Simulation summary

formula & space group & functional & E$_f$ [eV/atom] \\
\hline
PdPtZn & Cm & r2SCAN meta-GGA & -0.45 \\